Simulation summary

| formula | system | method | remark | initial-state In 1s binding-energy shift (relative to its element's mean in the defect-free film) [eV] | initial-state In 1s binding-energy shift (relative to the same atom without the defect) [eV] |
|---|---|---|---|---|---|
| InGaZnO4 with an amorphous structure | In atom (bonded to 4 O and 1 H; to 5 O without the defect; 1.97 Å from the defect) at interstitial H (charge -1; as H on metal; nearest metals Zn at 1.8 Å, In at 2.0 Å, Ga at 2.8 Å, Ga at 3.1 Å and In at 3.2 Å) | r2SCAN meta-GGA | not checked against measurements; a learned potential made the glass; usually not the lowest form at this charge; without the cell's charged background, about 0.2 eV higher per unit of positive charge; with the core hole its sign may differ | 0.29 | -0.05 |